DFT results

At the r²SCAN level, cleavage on the (11-20) plane of GaN in P63mc (wurtzite structure, cut between atomic planes 1.59 Å apart, with Ga and N outermost on both sides) shows a decohesion energy without relaxation at a separation of 1.05 Å beyond the equilibrium interplanar spacing of 3.178 J m⁻², a decohesion energy without relaxation at a separation of 1.4 Å beyond the equilibrium interplanar spacing of 3.870 J m⁻², a decohesion energy without relaxation at a separation of 1.9 Å beyond the equilibrium interplanar spacing of 4.383 J m⁻², a decohesion energy without relaxation at a separation of 2.6 Å beyond the equilibrium interplanar spacing of 4.667 J m⁻², a decohesion energy without relaxation at a separation of 3.6 Å beyond the equilibrium interplanar spacing of 4.782 J m⁻² and a decohesion energy for complete rigid separation of 4.809 J m⁻². According to r2SCAN on r2SCAN+rVV10 geometries, an F atom (bonded to Si and Ti of the surface; one of 2 alike) of reacted octafluorocyclobutane (split into F (on Ti), C4F5 (on Ti) and 2 × F (on Si and Ti)) on clean C54 TiSi2(001) surface (adsorbed at an areal density of 0.64/nm²) (remark: the thin slab distorts; the surface is metastable, as it has a lower form; other products may be lower) has a ground-state q_Bader(F) of -0.87 e, a Bader charge of F with the core hole (hole charge included) of -0.12 e, an increase in the adsorbate's Bader electron population with the core hole (an overestimate of the charge transfer) of 0.30 and a CLS_max − CLS_min for F 1s over like atoms (initial state) of 0.07 eV.